Calculated properties

PBEsol on r²SCAN geometries predicts that vacancy-assisted Re migration in tantalum hemicarbide (space group P3̄m1, no. 164) (substitutional on the Ta site, paired with V_Ta) (remark: not checked against measurements; a structure wasn't relaxed in its final electronic state; activation energies built on it missed their lab check) has a migration barrier within the (001) plane of 4.11 eV, an upper limit on the migration energy for diffusion in all three dimensions of 4.11 eV and a highest transition-state energy among the impurity hops, referenced to the ground-state impurity–vacancy complex of 4.11 eV.
PBE0-D3(BJ)/SMD//B3LYP-D4 with 12 explicit outer waters gives the aqueous equilibrium [Fe(C6H4O2)2(H2O)2]⁻ + C6H4O2²⁻ ⇌ [Fe(C6H4O2)3]³⁻ + 2 H2O (ligand, in any protonation state: catecholate) (remark: the same calculation in ωB97M-V/SMD missed its lab check; the method's mean absolute error on like measurements is 3.3 log units) a log10 of the complex formation constant at 25 °C of 10.8.
DFT-PBEsol predicts that the band of the C-H stretch of CH bonded to two C and O (one mode per cell) at the reacting site after the step O-HfCl3* + iPrOH → O-HfCl2(OiPr)* + HCl (earlier: HfCl4 binds at O-H and loses Cl as HCl) on Q³ α-cristobalite SiO₂(101) surface (4.9 SiOH nm⁻²) (A_cell = 1.6 nm²) (remark: another conformer than in r2SCAN+rVV10; the product may have lower forms) has a d_avg of the bonds involved in the stretching mode of 1.110 angstrom.
r²SCAN ΔSCF on r²SCAN+rVV10 geometries predicts that a Hf atom (in C9H16HfN2; bonded to 2 N and 6 C, and to 2 O of the surface) of the adsorbed product of the step O-Hf(C5H5)(NMe2)2* + O → O-Hf(C5H5)(NMe2)(NMeCH2)* + OH (earlier: HfCp(NMe2)3 binds at O-H and loses NMe2 as HNMe2) on hydroxylated monoclinic HfO2(-111), with 2.3 terminal OH and 2.3 bridging OH per nm² (coverage 0.76 per nm²) (remark: not checked against measurements; the product may have lower forms; less sure for a transition metal in a compound) has a Hf 4f7/2 core-level shift relative to Hf bonded to 3 N and 5 C in gas-phase HfCp(NMe2)3 of 0.49 eV, an initial-state part of the Hf 4f7/2 shift (relative to Hf bonded to 3 N and 5 C in gaseous HfCp(NMe2)3) of 1.50 eV and a final-state (screening) part of the Hf 4f7/2 shift (relative to Hf bonded to 3 N and 5 C in gaseous HfCp(NMe2)3) of -1.01 eV.
rev-vdW-DF2 gives the dissociation of adsorbed SiH₃N(CH₃)₂ to adsorbed SiH₂N(CH₃)₂ and H on Sc/Si-terminated ScSi(010) (unit cell with c < a < b) (remark: this method missed its lab check; no saddle, as the path falls straight to the products) a ΔE_max of the proposed path vs. adsorbed reactant of 0.11 eV and an energy of the highest point on the proposed path relative to the gas-phase reactant of -1.61 eV.
rev-vdW-DF2//r²SCAN+rVV10 predicts that the etch step (*N)2SiCl2 + HCl(g) → (*N)SiCl3 + *NH (HCl breaking the Si-N back bond; once the site has reacted with 1 HCl; the site also has a dative bond to *NH2) on (0001) surface of β-Si₃N₄ terminated by Cl (6.0 nm⁻²) and NH (6.0 nm⁻²) (1.50 nm² slab model) (remark: not checked against measurements; other bonds change too) has a reaction energy at the most favourable site found (product relative to separated reactants) of -1.28 eV.
harmonic transition-state theory on optB88-vdW//rev-vdW-DF2 predicts that the reaction NH3* → NH2* + H* on Rh(211) precovered with 1.7 hfac per nm² (1.78 nm² cell, hfac: hexafluoroacetylacetonate) (remark: the same calculation in rev-vdW-DF2 missed its lab check on clean surfaces' barriers; the layer has a lower arrangement that the search missed; the search may have missed a lower arrangement of the layer; any barrier to entering the layer is left out) has a base-10 logarithm of the reaction probability per incident gas molecule at 300 °C, if not blocked by the layer of 0.0.
DD-r²SCAN predicts that Si on the Hf site in hafnon (hafnium silicate) (net spin moment: 1 μB for charge +1, 0 μB for charge 0) (remark: the same atoms are lower as another defect; such values missed their lab check) has a vertical luminescence energy for conduction-band electron capture, initial defect charge +1 of 5.72 eV, a vertical photoionization energy for electron emission from charge state 0 of 8.30 eV, a vertical luminescence energy for valence-band hole capture, initial defect charge 0 of 0.29 eV and an optical ionization energy (vertical) for hole detrapping from charge +1 of 2.86 eV.
r²SCAN ΔSCF on r²SCAN+rVV10 geometries gives a surface Ga atom (bonded to 3 As, and to O of the adsorbate; 0.6 Å below the adsorbate-free surface's top heavy atom) beside intact adsorbed HCOOH on clean In₀.₅Ga₀.₅As(110) surface (coverage 0.69 × 10¹⁴ cm⁻²) (remark: its lab check passed, but had no case like this; the alloy is an ordered stand-in; its calibration, in a metal, may not carry over) a BE(Ga 2p3/2) relative to E_vac of the surface prior to adsorption (single-line experimental calibration) of 1121.95 eV.
LAK on r²SCAN geometries gives an O atom (bonded to 4 Zn; 2.83 Å from the defect) at an O vacancy holding two H (charge 0; as two H on metals; the missing O was bonded to 3 In and 1 Zn; nearest metals In at 1.7 Å, Zn at 2.3 Å, In at 2.4 Å, In at 2.7 Å and In at 3.6 Å) in non-crystalline In-Zn oxide of metal composition In:Zn = 1:3 (remark: such values missed their lab check; a learned potential made the glass) a ¹⁷O C_Q of 2.57 MHz.
B3LYP-D4/C-PCM with no outer waters predicts that [Zr(C₆H₄NO₂)(OH)₃(H₂O)] in aqueous solution (distorted octahedral, singlet, ligand bound by 1 carboxyl O and 1 ring N; ligand, in any protonation state: picolinate) has a length of the O–H bond to the most positive H atom of 0.971 angstrom, a vibrational zero-point energy of 401.5 kJ/mol and a zirconium coordination number (CN) of 6.
r²SCAN+rVV10//rev-vdW-DF2 predicts that the reaction Al(CH3)* → Al* + CH3* on Al/Cu-terminated θ-CuAl2(101) (remark: the same calculation in rev-vdW-DF2 missed its lab check) has an energy barrier for the surface reaction from the adsorbed initial state of 0.90 eV.
DFT-PBEsol gives the band of the symmetric C-H stretch of CH3 bonded to Si (3 modes per cell) at the reacting site before the step O-SiMe3* + ZnEt2 → O-ZnEt* + SiMe3Et (earlier: SiMe3(NMe2) binds at O-H and loses NMe2 as HNMe2) on OH-terminated α-Al₂O₃(0001) with 15.3 bridging OH nm⁻² (A_cell = 1.4 nm²) (remark: not checked against measurements; rough, from few k-points) an IR band intensity per simulation cell (sum over both field directions parallel to the surface) of 25 km/mol.
r²SCAN-D4//ωB97X-D3(BJ) predicts that the gas-phase dissociative electron attachment e⁻ + CrCp(OH) → Cr(OH) + Cp⁻ (remark: not checked against measurements) has a thermochemical threshold at 0 K of 1.42 eV.
r²SCAN+rVV10 gives the reaction HCl(g) → Cl(surface) + 1/2 H2(g) on Cl/ZrN(100) with 9.5 Cl atoms nm⁻² adsorbed on the originally clean surface (A = 0.84 nm² per surface cell) (remark: not checked against measurements) an average reaction energy from zero to this coverage of -1.99 eV.
PBEsol on HSE06 geometries gives vanadium (V, which isn't a vacancy) on Si's site in zinc-blende SiGe (space group F-43m) (an ordered alloy, charge -1, spin 1, about Td symmetry, nucleus: Ge with 4 Si at 2.39 to 2.40 Å, 6.06 Å from the atom with the most spin, mean of 12 alike) a ∫(ρ↑ − ρ↓) dV over the atom's Voronoi cell of -0.002 electrons.
DFT-r2SCAN predicts that N on O's site near the interface of amorphous Al2O3 on amorphous InGaZn4O7 (2.2 Å into the amorphous InGaZn4O7 from interface 1, at a site bonded to 4 Zn) (remark: one site in one model; a metastable level in HSE06; the glass itself may hold the carrier; includes a wider rearrangement of the stack; not converged with the cell's size; the same calculation in HSE06 missed its lab check) has a +4/+3 trap level above the valence band edge of amorphous InGaZn₄O₇ of 0.51 eV, a +3/+2 trap level above the valence band edge of amorphous InGaZn₄O₇ of 0.36 eV and a +2/+1 trap level above the valence band edge of amorphous InGaZn₄O₇ of 0.63 eV.
ωB97M-V/SMD//B3LYP-D4 gives the aqueous reaction Sn(OH)₃-NHSn(OH)₃ + F⁻ (Sn–N cleavage, cluster model of an oxidized Sn nitride surface) (1 M etchant, 3 more waters treated explicitly, bond from the metal to the incoming group forms first) (remark: this method missed its lab check; includes the metal's uptake of water; the metal may hold too few waters; forms with a further bridge, which can be much lower, were left out) a G(TS1) − G(separated reactants) for Sn–F bond formation with H transfer at 25 °C of -72.4 kJ/mol and a G_rel(TS2) at 25 °C (Sn–N bond rupture, isolated reactants = 0) of -60.5 kJ/mol.
HSE06-D3(BJ)//r²SCAN+rVV10 gives the reaction La* + Cl* + CF3COOH(g) → La(CF3COO)* + HCl(g) at a top La atom (originally bonded to 8 Cl) on (101̄0) LaCl₃ surface (A = 1.96 nm² per surface cell) (remark: not checked against measurements) an energy of reaction for ligand uptake of -0.34 eV.
rev-vdW-DF2 gives the reaction HfCp2Cl2* + Si* → HfCp2Cl* + SiCl* on Si-terminated HfSi(210) (axes b < c < a) (remark: this method puts whole depositions too far uphill) a reaction energy E_rxn, non-interacting separate adsorbates of 0.49 eV.
G0W0@ωB97X-D3(BJ)//ωB97X-D3(BJ) gives gaseous Rh(acac)(chd) (name: (acetylacetonato)(1,3-cyclohexadiene)rhodium) (remark: not checked against measurements) a binding energy of the occupied level numbered 7 from the HOMO, degenerate sets counted once of 10.5 eV, a binding energy of the occupied level numbered 8 from the HOMO, degenerate sets counted once of 11.4 eV, a binding energy of the occupied level numbered 9 from the HOMO, degenerate sets counted once of 12.1 eV, a binding energy of the occupied level numbered 10 from the HOMO, degenerate sets counted once of 12.2 eV, a binding energy of the occupied level numbered 11 from the HOMO, degenerate sets counted once of 12.8 eV and a binding energy of the occupied level numbered 12 from the HOMO, degenerate sets counted once of 12.8 eV.
DFT-r2SCAN gives an O atom (bonded to 2 Ga and 1 Zn; 3.00 Å from the defect) at an O vacancy with one H 2.1 Å away (charge -1; as H on metal; the missing O was bonded to 3 Ga; the metals nearest to the vacant site are Ga at 1.5 Å, Ga at 1.7 Å, Ga at 2.5 Å, Ga at 3.5 Å and Zn at 3.5 Å) in amorphous Ga-Zn oxide (Ga:Zn = 5:1) (remark: such values missed their lab check; a learned potential made the glass; metals trap two of the electrons) a ¹⁷O C_Q of 2.41 MHz and an EFG asymmetry parameter η of 0.63.
RPBE on r²SCAN geometries predicts that dissolved Ge in NbAl3 (space group I4/mmm) (rich limits set by the pure elements or spontaneous vacancies, ignoring other compounds) (remark: the same calculation in r2SCAN missed its lab check) has a Q (V_Al mechanism, equilibrium, Nb-rich, from the most stable site) of 2.19 eV and a Q (V_Al mechanism, equilibrium, Al-rich, from the most stable site) of 2.74 eV.
rev-vdW-DF2 predicts that the reaction CO2* → CO* + O* on Ni/Si-terminated NiSi(111) precovered with 8.6 CO per nm² (1.16 nm² cell) (remark: this method missed its lab check on clean surfaces' barriers; the layer rearranges into a higher form than its reference, and a lower one may exist; the surface itself rearranges) has an Ea,rev (from separately adsorbed products) of 0.76 eV.